{"formula": "Sr2PdAuIn4", "sg": "Amm2", "xc": "DFT-r2SCAN", "principal EFG component Vzz at the Au site [×10²¹ V/m²]": -10.0, "asymmetry parameter of the electric field gradient at Au": 0.97}
{"formula": "HoAu2Si2", "sg": "I4/mmm", "xc": "DFT-r2SCAN", "principal EFG component Vzz at the Au site [×10²¹ V/m²]": -12.1, "asymmetry parameter of the electric field gradient at Au": 0.00, "magnitude of CQ(Au) [MHz]": 160, "max. NQR freq. (Au) [MHz]": 80.2, "principal EFG component Vzz at the Si site [×10²¹ V/m²]": -0.21}
{"formula": "CaAuGe", "sg": "Imm2", "xc": "DFT-r2SCAN", "principal EFG component Vzz at the Au site [×10²¹ V/m²]": 40.3, "asymmetry parameter of the electric field gradient at Au": 0.12, "magnitude of CQ(Au) [MHz]": 533, "max. NQR freq. (Au) [MHz]": 267}
{"formula": "Ca2Pt3Zn", "sg": "R-3m", "xc": "DFT-r2SCAN", "principal EFG component Vzz at the Pt site [×10²¹ V/m²]": -31.6, "asymmetry parameter of the electric field gradient at Pt": 0.72}